crystal & symmetry & system & functional & remark & result \\
\hline
tetragonal GaAu2LaSi (1 0 0) surface & P4/nmm, #129 & 10.8-Å-thick slab & GGA-PBEsol & - & mean density of states in a window of roughly ±0.2 eV centred on E_F 0.505 states/eV per atom \\
monoclinic Ag3Au2Pd2 (1 1 0) surface & C2/m, #12 & 7.3-Å-thick slab & GGA-PBEsol & - & mean density of states in a window of roughly ±0.2 eV centred on E_F 0.366 states/eV per atom \\
tetragonal TaHfVC3 & I4mm, #107 & - & GGA-PBEsol & - & mean density of states in a window of roughly ±0.2 eV centred on E_F 0.467 states/eV per atom \\
LaPd6Te2 & I4mm & - & HSE06 hybrid DFT & - & mean density of states in a window of roughly ±0.2 eV centred on E_F 0.353 states/eV per atom \\
tetragonal SnPtRhSc (1 0 0) surface & I-4m2, #119 & 4.2-Å-thick slab & HSE06 hybrid DFT & - & mean density of states in a window of roughly ±0.2 eV centred on E_F 0.341 states/eV per atom \\
trigonal Ga2NbZr3C2 & P3m1, #156 & - & HLE17 & - & mean density of states in a window of roughly ±0.2 eV centred on E_F 0.397 states/eV per atom \\
monoclinic Ni2PdPt2Fe2 (0 0 1) surface & C2/m, #12 & 11.7-Å-thick slab & GGA-PBEsol & - & mean density of states in a window of roughly ±0.2 eV centred on E_F 0.918 states/eV per atom; degree of spin polarisation around E_F -58.01 %; largest local spin magnetic moment μ_spin 3.215 μB \\
hexagonal chromium monogermanide (CrGe) & P6/mmm, #191 & (10-10) facet, 5.7-Å-thick slab & GGA-PBEsol & doubtful & mean density of states in a window of roughly ±0.2 eV centred on E_F 0.847 states/eV per atom; degree of spin polarisation around E_F 20.11 %; largest local spin magnetic moment μ_spin 2.083 μB \\